Calculated properties

According to r2SCAN meta-GGA, CoWTi2 (P4/mmm) has an unscreened free-carrier plasma energy ħω_p of 4.98 eV, a lowest of the three principal unscreened plasma energies of 3.72 eV, a lowest bulk plasmon energy of 14.65 eV, a solar absorptance αs (opaque) of 39 %, a luminous transmittance of a 10 nm thick film of 19 % and a spectral width of the indefinite-permittivity range of 0.00 eV.

According to r2SCAN meta-GGA, Al2Fe6B (Fm-3m) has an unscreened free-carrier plasma energy ħω_p of 4.88 eV, a lowest bulk plasmon energy of 17.86 eV, a quasi-static Q_LSPR (−ε1/ε2) at 633 nm of 0.25, a solar absorptance αs (opaque) of 40 %, a luminous transmittance of a 10 nm thick film of 29 % and an average imaginary part of the interband relative permittivity (800–2500 nm) of 29.

According to r2SCAN meta-GGA, Al2PtPdZr2 (P-6m2) has an unscreened free-carrier plasma energy ħω_p of 5.17 eV, a lowest of the three principal unscreened plasma energies of 3.44 eV, a lowest bulk plasmon energy of 16.18 eV, a quasi-static Q_LSPR (−ε1/ε2) at 633 nm of 0.22, a solar absorptance αs (opaque) of 40 % and a luminous transmittance of a 10 nm thick film of 28 %.

According to r2SCAN meta-GGA, PdZr4C2 (Cmcm) has an unscreened free-carrier plasma energy ħω_p of 2.93 eV, a lowest of the three principal unscreened plasma energies of 1.62 eV, a lowest bulk plasmon energy of 15.51 eV, a solar absorptance αs (opaque) of 47 %, a luminous transmittance of a 10 nm thick film of 35 % and a spectral width of the indefinite-permittivity range of 0.00 eV.

At the r2SCAN meta-GGA level, GaIn2Pd4Y (R-3m) shows an unscreened free-carrier plasma energy ħω_p of 5.59 eV, a lowest of the three principal unscreened plasma energies of 4.93 eV, a lowest bulk plasmon energy of 12.31 eV, a quasi-static Q_LSPR (−ε1/ε2) at 633 nm of 0.55, a solar absorptance αs (opaque) of 36 % and a luminous transmittance of a 10 nm thick film of 41 %.

At the r2SCAN meta-GGA level, Ni3Sc5 (P63/mcm) shows an unscreened free-carrier plasma energy ħω_p of 2.56 eV, a lowest of the three principal unscreened plasma energies of 2.18 eV, a lowest bulk plasmon energy of 12.71 eV, a solar absorptance αs (opaque) of 40 %, a luminous transmittance of a 10 nm thick film of 22 % and a spectral width of the indefinite-permittivity range of 0.00 eV.

At the r2SCAN meta-GGA level, PtPdSc (P63/mmc) shows an unscreened free-carrier plasma energy ħω_p of 4.77 eV, a lowest bulk plasmon energy of 11.37 eV, a solar absorptance αs (opaque) of 45 %, a luminous transmittance of a 10 nm thick film of 29 %, a spectral width of the indefinite-permittivity range of 0.00 eV and an average imaginary part of the interband relative permittivity (800–2500 nm) of 27.

According to r2SCAN meta-GGA, Sc2MgIr4Al (P4/mmm) has an unscreened free-carrier plasma energy ħω_p of 5.57 eV, a lowest bulk plasmon energy of 16.90 eV, a quasi-static Q_LSPR (−ε1/ε2) at 633 nm of 0.33, a solar absorptance αs (opaque) of 42 %, a luminous transmittance of a 10 nm thick film of 30 % and a spectral width of the indefinite-permittivity range of 0.00 eV.

At the r2SCAN meta-GGA level, Ir4TiCa2Ge3 (P-4m2) shows an unscreened free-carrier plasma energy ħω_p of 3.09 eV, a lowest of the three principal unscreened plasma energies of 1.70 eV, a lowest bulk plasmon energy of 15.91 eV, a solar absorptance αs (opaque) of 49 %, a luminous transmittance of a 10 nm thick film of 31 % and a spectral width of the indefinite-permittivity range of 0.00 eV.

According to r2SCAN meta-GGA, Sr2NiPtN (P4/mmm) has an unscreened free-carrier plasma energy ħω_p of 3.31 eV, a lowest of the three principal unscreened plasma energies of 1.45 eV, a lowest bulk plasmon energy of 4.43 eV, a width Δ(ħω) of the transparency band above the plasmon of 0.00 eV, a solar absorptance αs (opaque) of 52 % and a luminous transmittance of a 10 nm thick film of 33 %.

According to r2SCAN meta-GGA, Au6Mg5Ge (Cmmm) has an unscreened free-carrier plasma energy ħω_p of 6.18 eV, a lowest of the three principal unscreened plasma energies of 5.80 eV, a lowest bulk plasmon energy of 13.86 eV, a quasi-static Q_LSPR (−ε1/ε2) at 633 nm of 1.2, a solar absorptance αs (opaque) of 19 % and a luminous transmittance of a 10 nm thick film of 19 %.

At the r2SCAN meta-GGA level, Al12PdY4 (Im-3m) shows an unscreened free-carrier plasma energy ħω_p of 3.10 eV, a lowest bulk plasmon energy of 15.01 eV, a solar absorptance αs (opaque) of 38 %, a luminous transmittance of a 10 nm thick film of 18 % and an average imaginary part of the interband relative permittivity (800–2500 nm) of 46.